| formula | case | method | remark | result |
|---|---|---|---|---|
| amorphous Al2O3 surface at a coverage of 7.2 OH per nm² | Cl atom (no bond to the surface; accepting 3 H bonds from O) of reacted SiMe3Cl (split into C3H9Si (on O) and Cl (with no bond to the surface)), coverage 0.90 per nm² | HSE06 ΔSCF on r2SCAN+rVV10 geometries | its lab check passed, but had no case like this; one small patch, and a learned potential made the glass; the surface is metastable, as it has a lower form; other products may be lower | core-level Cl 2p3/2 binding energy (from the vacuum level of the adsorbate-free surface, calibrated to one measured line) 203.11 eV |
| low-density amorphous structure of InGaZnO4 at 5.53 grams per cubic centimetre | Zn atom (bonded to 3 O and 1 H; to 4 O without the defect; 1.78 Å from the defect) at an O vacancy holding one H (charge +1; as H on metal; the missing O was bonded to 1 Ga and 3 Zn; nearest metals Ga at 1.9 Å, Zn at 2.1 Å, Zn at 2.7 Å, Zn at 3.3 Å and Zn at 3.4 Å) | r²SCAN | such values missed their lab check; a learned potential made the glass | quadrupole coupling C_Q of ⁶⁷Zn 28.7 MHz; field-gradient asymmetry η 0.79 |
| gas-phase dissociative electron attachment e⁻ + GeMe2(NH2) → GeMe(NH2) + CH3⁻ | - | PBE0-D3(BJ)//ωB97X-D3(BJ) | not checked against measurements | thermochemical threshold energy at 0 K 1.62 eV |
| initially clean Si(100)-p(2×2) with buckled dimers after adsorption of 0.8 HBr molecules per nm² | 1.18 nm² cell | r2SCAN+rVV10 | this method missed its lab check on level shifts | shift of the vacuum level from the unmodified surface (against the potential deep in the slab) 0.06 eV |